Simulation summary

- the reactant complex of the gas-phase ligand exchange Ta((CH3)3CN)(N(CH3)2)3 + Al(CH3)3 → Ta((CH3)3CN)(N(CH3)2)2(CH3) + Al(N(CH3)2)(CH3)2, singlet: PW6B95-D3(BJ)//ωB97X-D3(BJ) (remark: not checked against measurements) relative enthalpy ΔH at 298 K (isolated reactants taken as zero) -100.4 kJ/mol
- WH4F2···BH2F product complex formed by gas-phase ligand exchange between WH3F3 and BH3, singlet: ωB97M-V//ωB97X-D3(BJ) (remark: not checked against measurements) relative enthalpy ΔH at 298 K (isolated reactants taken as zero) -106.7 kJ/mol
- reactant complex of the gas-phase protolysis Sc(MeCp)3 + HCOOH → Sc(HCOO)(MeCp)2 + MeCpH, singlet; MeCpH: 1-methylcyclopentadiene: r2SCAN-D4//ωB97X-D3(BJ) (remark: not checked against measurements) relative enthalpy ΔH at 298 K (isolated reactants taken as zero) -71.4 kJ/mol
- the reactant complex of the gas-phase abstraction IrH(PF3)4 + NH2 → Ir(PF3)4 + NH3, doublet: PW6B95-D3(BJ)//ωB97X-D3(BJ) (remark: not checked against measurements; strong spin-orbit coupling is left out) relative enthalpy ΔH at 298 K (isolated reactants taken as zero) -8.3 kJ/mol
- reactant complex (RC) of the protolysis Al(CH3)2(OH)(g) + H2O(g) → Al(CH3)(OH)2(g) + CH4(g), singlet: PW6B95-D3(BJ)//ωB97X-D3(BJ) (remark: not checked against measurements) relative enthalpy ΔH at 298 K (isolated reactants taken as zero) -70.5 kJ/mol
- product complex of the gas-phase abstraction Ni(tmeda)Cl2 + NH2 → Ni(CH3N(CH3)CH2CHN(CH3)CH3)Cl2 + NH3, doublet; tmeda: tetramethylethylenediamine: PBE0-D3(BJ)//ωB97X-D3(BJ) (remark: not checked against measurements; spin-contaminated) relative enthalpy ΔH at 298 K (isolated reactants taken as zero) -133.3 kJ/mol
- reactant complex of the gas-phase oxidative addition Ir(hfac)(CO) + N2H4 → Ir(hfac)(NH2)2(CO), singlet; hfac: hexafluoroacetylacetonate: PW6B95-D3(BJ)//ωB97X-D3(BJ) (remark: not checked against measurements) relative enthalpy ΔH at 298 K (isolated reactants taken as zero) -221.9 kJ/mol
- InHCl2···GeH3Cl product complex formed by gas-phase ligand exchange between InCl3 and GeH4, singlet: PW6B95-D3(BJ)//ωB97X-D3(BJ) (remark: not checked against measurements) relative enthalpy ΔH at 298 K (isolated reactants taken as zero) -23.1 kJ/mol
- GaH3···BH2CH2CH3 product complex formed by gas-phase ligand exchange between GaH2(C2H5) and BH3, singlet: PW6B95-D3(BJ)//ωB97X-D3(BJ) (remark: not checked against measurements) relative enthalpy ΔH at 298 K (isolated reactants taken as zero) -152.5 kJ/mol
- intermediate in the gas-phase ligand metathesis RhCl(CO)2 + SiF4 → RhF(CO)2 + SiClF3, singlet, with both the old and the new bonds: r2SCAN-D4//ωB97X-D3(BJ) (remark: not checked against measurements) relative enthalpy ΔH at 298 K (isolated reactants taken as zero) -5.8 kJ/mol
- the product complex of the gas-phase ligand exchange MoO2Cl2 + Ga(CH3)3 → MoO2(CH3)Cl + Ga(CH3)2Cl, singlet: PBE0-D3(BJ)//ωB97X-D3(BJ) (remark: not checked against measurements) relative enthalpy ΔH at 298 K (isolated reactants taken as zero) -96.8 kJ/mol
- reactant complex of the gas-phase abstraction Ir(Me-amd)(CO)2 + O → Ir(CH3NC(CH3)NCH2)(CO)2 + OH, triplet; Me-amd: N,N'-dimethylacetamidinate: ωB97M-V//ωB97X-D3(BJ) (remark: not checked against measurements) relative enthalpy ΔH at 298 K (isolated reactants taken as zero) -113.4 kJ/mol
- product complex of the gas-phase protolysis Ru(MeCp)2 + N2H4 → Ru(NH2NH)(MeCp) + MeCpH, singlet; MeCpH: 1-methylcyclopentadiene: ωB97M-V//ωB97X-D3(BJ) (remark: not checked against measurements) relative enthalpy ΔH at 298 K (isolated reactants taken as zero) 123.4 kJ/mol
- GaBrF2···BBr2F product complex formed by gas-phase ligand exchange between GaF3 and BBr3, singlet: ωB97M-V//ωB97X-D3(BJ) (remark: not checked against measurements) relative enthalpy ΔH at 298 K (isolated reactants taken as zero) -140.6 kJ/mol
- reactant-complex minimum on the gas-phase potential energy surface for the oxidative addition Mo(CO)5 + H2S → MoH(SH)(CO)5, singlet: PBE0-D3(BJ)//ωB97X-D3(BJ) (remark: not checked against measurements) relative enthalpy ΔH at 298 K (isolated reactants taken as zero) -101.6 kJ/mol
- intermediate of the gas-phase ligand exchange Ni(acac)2 + AlH(CH3)2 → NiH(acac) + Al(acac)(CH3)2, triplet, with both the old and the new bonds; acac: acetylacetonate: r2SCAN-D4//ωB97X-D3(BJ) (remark: not checked against measurements; a ground state's spin is unsure) relative enthalpy ΔH at 298 K (isolated reactants taken as zero) -160.2 kJ/mol